First-principles data

[r²SCAN] Zr(SeO3)F2 in #62: net spin moment = 0.00 μB/atom
[r²SCAN] RbIrS2 in #166: net spin moment = 0.00 μB/atom
[r²SCAN] CaZn4O5 in #82: net spin moment = 0.00 μB/atom
[r²SCAN] Sb2SiO5 in #36: net spin moment = 0.00 μB/atom
[r²SCAN] Li2MgHfS4 in I-4: net spin moment = 0.00 μB/atom
[r²SCAN+D4] YBi2O3Cl3 in #11: net spin moment = 0.00 μB/atom
[r²SCAN+D4] AlSeBr in #31: net spin moment = 0.00 μB/atom
[r²SCAN] dysprosium orthogallate (DyGaO3) in #185 (remark: 4f moments left out): net spin moment = 0.00 μB/atom
[HSE] CuZnP in #216: net spin moment = 0.00 μB/atom
[r²SCAN+rVV10] YCl3 in C2/m: net spin moment = 0.00 μB/atom
[r²SCAN+rVV10] CsNaS in P4/nmm: net spin moment = 0.00 μB/atom
[GGA-PBEsol] Ca2HgN in P-3m1: net spin moment = 0.00 μB/atom
[vdW-DF-cx] Ge2TeI2 in R3m: net spin moment = 0.00 μB/atom
[r²SCAN] TiAu2Cd in Fm-3m: net spin moment = 0.00 μB/atom
[r²SCAN] BaPb2P2 in #160: net spin moment = 0.00 μB/atom
[r²SCAN] Hf2Zn in #139: net spin moment = 0.00 μB/atom